We ran LDA on SrAgIn₂Ge in I4mm, tetragonal and found that its theoretical band gap is 0.00 eV.